Q: What does HISS give for an Al vacancy near the interface of SiO2 on the polar faces of Al0.25Ga0.75N (1.4 Å into the Al0.25Ga0.75N from interface 2, the N face, (000-1), of Al0.25Ga0.75N against SiO2, at a site bonded to 4 N) (remark: one site in one model; the defect moves or rebonds away from this site; includes a wider rearrangement of the stack; the same calculation in HSE06 missed its lab check)?
A: The +4/+3 trap level above the Al₀.₂₅Ga₀.₇₅N valence band edge is 0.03 eV, the +1/0 trap level above the Al₀.₂₅Ga₀.₇₅N valence band edge is 2.13 eV and the 0/-1 trap level above the Al₀.₂₅Ga₀.₇₅N valence band edge is 2.17 eV.

Q: What does HSE06-D3(BJ)//r2SCAN+rVV10 give for the etch step (*N)2(*NH)SiF + F2(g) → (*N)2SiF2···*NHF (F2 adding across the Si-N back bond (to *NH)) on amorphous Si₃N₄ surface bearing 4.3 fluorine atoms and 4.3 NH groups per square nanometer (reacting Si with initial Si–F 1.59 Å and Si–N 1.69, 1.80 and 1.84 Å, 1.16 nm² supercell) (remark: not checked against measurements; its edge-sharing tetrahedra may be unusually reactive; one patch of a glass that a learned potential made; one site of one small amorphous model; other bonds change too; the surface is metastable, as it has a lower form)?
A: The energy change on forming the product from the separated reactants is -4.85 eV.

Q: What does DFT-HSE06 give for oxygen vacancy in amorphous indium–tin oxide (In:Sn atomic ratio 9:1) (O environment 3In + 1Sn, 5-site mean) (remark: a learned potential made the glass; probably too shallow; leaves out levels buried in the valence band; some of its traps are shallow in r2SCAN, and may ionise in a larger cell)?
A: The filled Kohn-Sham defect level relative to the conduction band minimum, charge 0 is -0.90 eV.

Task: estimate the DD-PBE0 on HSE06 geometries result for substitutional Hf on the Al site complexed with substitutional Hf on the Al site in AlN (charge -1, spin 1/2, about Cs symmetry, nucleus: N with 2 Al at 1.77 to 1.83 Å and 2 Hf at 2.09 Å, 2.09 Å from the atom with the most spin) (remark: the sign means little, as η is near 1).
Answer: quadrupolar coupling constant CQ for nitrogen-14 -0.77 MHz

Q: What does ωB97M-V/SMD//B3LYP-D4 give for the aqueous cleavage of the Ge-O bond of Ge(GeH3)(OH)2-OGeH3 (a cluster model of germanium's native oxide) by water (3 further explicit waters, in pure water, associative path) (remark: this method missed its lab check; the change with temperature is unreliable)?
A: The overall free-energy barrier ΔG‡ (80 °C, largest climb from the reactants or any earlier minimum) is 101.8 kJ/mol, the log10 of the per-bond transition state theory rate in s⁻¹ at 80 °C in pure H2O is -2.2, the overall free-energy barrier ΔG‡ (160 °C, largest climb from the reactants or any earlier minimum) is 118.0 kJ/mol and the log10 of the per-bond transition state theory rate in s⁻¹ at 160 °C in pure H2O is -1.3.

Task: estimate the r2SCAN+rVV10 result for an extra hydrogen atom in an interstitial position near the boundary between HfO₂ (amorphous) and WS₂ (monolayer) (ML WS₂, d = 0.4 Å from interface 1, coordinated by 1 O for q = +1 and by 1 Hf for q = -1) (remark: one site in one model; one charge is only metastable; the same calculation in HSE06 missed its lab check).
Answer: energy separation from the monolayer WS₂ VBM up to the (+1/0) transition level 3.53 eV

Q: What does DFT-HSE06 give for substitutional N on the O site complexed with substitutional Ga on the Zn site in OZn (lowest-energy configuration for each charge state) (remark: not checked against measurements)?
A: The formation energy relative to the unstrained crystal at -1.5% hydrostatic volume strain, charge +1, Fermi energy at the valence band edge is 28 meV, the formation energy relative to the unstrained crystal at +1.5% hydrostatic volume strain, charge +1, Fermi energy at the valence band edge is -30 meV, the formation energy at -2% (001) biaxial strain relative to the unstrained crystal, charge state +1, Fermi level at the valence band maximum is 151 meV, the formation energy at +2% (001) biaxial strain relative to the unstrained crystal, charge state +1, Fermi level at the valence band maximum is -140 meV, the ΔE_form (-1% strain, uniaxial stress ∥ [100], q = +1, EF at VBM, most stable orientation) is 37 meV and the ΔE_form (+1% strain, uniaxial stress ∥ [100], q = +1, EF at VBM, most stable orientation) is -5 meV.

Q: What does r2SCAN on r2SCAN+rVV10 geometries give for intact adsorbed GaEt3 on bare W(110) (coverage 0.88 per nm²) (remark: at best metastable, as a reacted form is lower)?
A: The work function with the adsorbate present is 3.97 eV.